Computed values

CH3CHOH* on hfac-precovered Ru(0001) (1.3 hfac/nm²), 1.59 nm² cell, hfac: hexafluoroacetylacetonate by rev-vdW-DF2 (remark: this method missed its lab check on clean surfaces) => formation energy relative to CH4(g), H2O(g) and H2(g) 1.00 eV
SiH3SiH2 adsorbed on Si-terminated tetragonal MoSi2(112) precovered with 14.5 F per nm², 1.24 nm² cell by rev-vdW-DF2 (remark: this method missed its lab check on clean surfaces; the surface itself rearranges; the layer rearranges into a higher form than its reference, and a lower one may exist; an adsorbed state may be short-lived; the layer has a lower arrangement that the search missed; may include a further rebuilding of the surface) => formation energy w.r.t. SiH4(g) + H2(g) 0.16 eV, E_ads − E_ads(clean surface), positive if weaker 1.08 eV
V_Si near the interface of HfO2 over SiO2 on Si0.75Ge0.25(001) biaxially strained to Si, 7.3 Å into the Si0.75Ge0.25 from interface 4, the lower (001) face of Si0.75Ge0.25 against SiO2, at a site bonded to 1 Ge + 3 Si, Fermi level at the VBM of Si0.75Ge0.25, against Si by DFT-r2SCAN (remark: one site in one model; includes a wider rearrangement of the stack; not converged with the cell's size; not checked against measurements) => defect formation energy in charge state -1 3.57 eV
Co(CH3CH(CH3)NC(CH2)NCH(CH3)CH3)(iPr-amd) adsorbed on Co/Si-terminated CoSi2(110), iPr-amd: N,N'-diisopropylacetamidinate by RPBE//rev-vdW-DF2 (remark: the same calculation in rev-vdW-DF2 missed its lab check) => formation energy referenced to solid Co and gas-phase CH4, NH3 and H2 19.35 eV
near-interface oxygen vacancy in a-HfO2/a-In2O3, 3.2 Å deep in a-HfO2 from interface 1, bonded to 3 Hf, for EF at the valence band edge of a-In2O3 and O2 molecules as the reservoir by DFT-HSE06 (remark: one site in one model; the defect moves or rebonds away from this site; a nearby site is lower; a lower state of another sort isn't counted; a lower structure may be missing; not checked against measurements) => defect formation energy in charge state +2 -2.43 eV
oxygen vacancy (V_O) in amorphous indium gallium tin oxide with In:Ga:Sn = 1:1:1, mean over sites, EF = Ec, versus ½O2 by DFT-r2SCAN (remark: a learned potential made the glass; not checked against measurements; some of its traps are shallow in r2SCAN, and may ionise in a larger cell) => formation energy in charge state 0 3.27 eV
O_i point defect near the interface of a-Al2O3 on a-InGa3Zn2O8, depth of 6.9 Å in amorphous InGa3Zn2O8 from interface 2, 2 O neighbor(s) in charge state +2, 1 Ga and 2 In neighbor(s) in charge state -2, EF = E_VBM of a-InGa3Zn2O8, referenced to molecular O2 by HISS (remark: one site in one model; not checked against measurements) => defect formation energy in charge state +2 -2.49 eV, defect formation energy in charge state +1 -0.87 eV, defect formation energy in charge state 0 1.07 eV
oxygen vacancy near the interface between Al2O3 and Ga-terminated GaAs(001), 0.1 Å into the amorphous Al2O3 from interface 2, the lower cation-terminated (001) face of GaAs against Al2O3, at a site bonded to 1 Al + 2 Ga, Fermi level at the VBM of GaAs, against O2 molecules by DFT-r2SCAN (remark: one site in one model; not checked against measurements) => defect formation energy in charge state +1 4.79 eV, defect formation energy in charge state 0 4.37 eV, defect formation energy in charge state -1 5.55 eV, defect formation energy in charge state -2 6.94 eV